Calculated properties

WC predicts that Ga5InP3As3 (P3m1, trigonal) (at p = 1.5 GPa) has a theoretical smallest direct gap of 0.481 eV. LAK predicts that Y2LuLaO6 (Pm, monoclinic) (-1% [010] uniaxial strain) has a theoretical smallest direct gap of 4.578 eV.